Simulation summary

CH3CCH adsorbed on Ru/Si-terminated CsCl-type RuSi(110) / rev-vdW-DF2 / ΔZPVE on adsorption 0.07 eV / total net Bader charge summed over the adsorbate atoms -0.92 e / ΔWF on adsorption, 0.97 nm² per adsorbate -0.49 eV / top harmonic vibrational frequency of the adsorbed species 3003 1/cm
atomic zinc adsorbed on rhodium (111) / rev-vdW-DF2 / ΔZPVE on adsorption 0.02 eV / total net Bader charge summed over the adsorbate atoms 0.32 e / ΔWF on adsorption, 1.01 nm² per adsorbate -0.42 eV / top harmonic vibrational frequency of the adsorbed species 174 1/cm
SiH3OC(CH3)(CHC(CH3)(O)) adsorbed on Si-terminated CoSi2(111) / rev-vdW-DF2 (remark: a lower, chelated state may have been missed) / ΔZPVE on adsorption -0.01 eV / total net Bader charge summed over the adsorbate atoms -1.30 e / ΔWF on adsorption, 1.12 nm² per adsorbate -0.61 eV / top harmonic vibrational frequency of the adsorbed species 3045 1/cm
Al(C2H5)2I adsorbed on Al-terminated Al3Ta(110) / rev-vdW-DF2 (remark: some starts fell apart, so it may be short-lived) / ΔZPVE on adsorption 0 eV / total net Bader charge summed over the adsorbate atoms -0.87 e / ΔWF on adsorption, 1.4 nm² per adsorbate 0.06 eV / top harmonic vibrational frequency of the adsorbed species 2997 1/cm